crystal & space group & system & method & remark & result \\
\hline
monoclinic ordered Ga0.4Al0.6P & Cm, No. 8 & - & HSE06@PBE & - & calculated E_gap 2.3 eV \\
In2GaAlO6 & Cm & - & HSE06@PBE & - & calculated E_gap 3.4 eV \\
monoclinic B8CoFe6Ni & C2, No. 5 & - & MACE-MPA-0 (machine-learned potential) & - & transverse sound velocity vt of the polycrystalline aggregate 4.607 km s⁻¹; θD from elastic constants 767.8 K \\
monoclinic ordered Ga0.25Al0.75P & Cc, No. 9 & carbon at the phosphorus position (site 2 of 4), with 6.25% carbon & r2SCAN meta-GGA & - & unit-cell parameter a 13.23 Å; lattice parameter b 7.644 Å; lattice parameter c 6.647 Å; average distance from the dopant site to its 4 nearest neighbors 2.033 Å; relative change in volume per atom -2.994 % \\
rhombohedral AsBiInSb & R3m, No. 160 & neutral arsenic on the bismuth site, 28-atom simulation cell & BLYP & - & average DOS within approximately ±0.4 eV of the Fermi level 0.554 states/eV per atom \\
monoclinic BiNaP2Se6 & P2_1, No. 4 & - & DFT (PBE) & - & cell volume per atom 27 A^3/atom \\
Au & Im-3m & (110) surface, 4.6 Å film & WC & - & average DOS within approximately ±0.2 eV of the Fermi level 0.316 states/eV per atom \\
Y6O8Cl & P-1 & middle pair & DFT (PBE) & - & pair interaction energy E_int (negative values indicate attraction) -0.939 eV \\
In2Al2P3As & Pm & Si substituting for As, 1 in 4 & AM05 & doubtful: it includes the strain energy of another functional's geometry & ΔE_sub 1.7 eV \\
MgCuAl2 & Cmcm & (001) surface, 10.7 Å film & PBE+D3(BJ) & - & average DOS within approximately ±0.2 eV of the Fermi level 0.463 states/eV per atom \\
trigonal SSeSn & P3m1, No. 156 & 2D slab, 2L & optB88-vdW & doubtful & IP 6.3 eV \\
Ga7As2P2Sb3 & P1 & - & PET-OMAD-S (machine-learned potential) & - & bulk modulus B0 60 GPa \\